Al(CH₃)₃ on Al-terminated RuAl(100) pre-covered with 2.5 EtCp nm⁻², 1.61 nm² cell | rev-vdW-DF2 | largest Al-C bond length inside the adsorbate: 1.99 Å